| formula | symmetry | system | method | result |
|---|---|---|---|---|
| W3Mo5 | P4mm | neutral H interstitial, 32-atom cell | HSE06 | density of states N(E) averaged over approximately EF ± 0.4 eV 0.430 states/eV per atom |
| Ga3Zn8Sr3 | P-1 | V_Zn^{×} defect (8-fold site), 28-atom supercell | HSE06 | density of states N(E) averaged over approximately EF ± 0.4 eV 0.356 states/eV per atom |
| AlNi2O4 | I4_1/amd | Si_Al defect, substitution level 1/4 | r²SCAN | density of states N(E) averaged over approximately EF ± 0.4 eV 0.402 states/eV per atom; spin polarization near EF 75.20 %; net spin magnetic moment per cell 13 Bohr magnetons; largest local magnetic moment (spin contribution) 1.457 Bohr magnetons |
| GaInPd2Ti2 | P-6m2 | - | r2SCAN+SOC | density of states N(E) averaged over approximately EF ± 0.4 eV 0.696 states/eV per atom |